amorphous InGaZnO4, Ga atom (bonded to 4 O; 2.94 Å from the defect) at interstitial H (charge -1; as a hydroxyl; nearest metals Zn at 2.3 Å, Ga at 2.5 Å, Zn at 2.8 Å, Ga at 2.9 Å and Ga at 3.2 Å)
functional: HSE06 on r2SCAN geometries
remark: such values missed their lab check; a learned potential made the glass; it may ionize in a larger cell; metals trap two of the electrons, and in HSE06 such forms are almost never as stable as charge +1; includes a lasting rearrangement of the glass
C_Q(⁷¹Ga): -14.1 MHz

Ga2O3 in the amorphous phase, Ga atom (bonded to 4 O; 3.16 Å from the defect) at an O vacancy holding one H (charge -1; as H on metal; the missing O was bonded to 3 Ga; nearest metals Ga at 1.7 Å, Ga at 1.9 Å, Ga at 2.3 Å, Ga at 3.4 Å and Ga at 3.6 Å)
functional: r2SCAN meta-GGA
remark: such values missed their lab check; a learned potential made the glass; metals trap two of the electrons, and in HSE06 such forms are almost never as stable as charge +1; the sign means little, as η is near 1
C_Q(⁷¹Ga): -17.2 MHz
asymmetry parameter of the nuclear quadrupole interaction: 0.94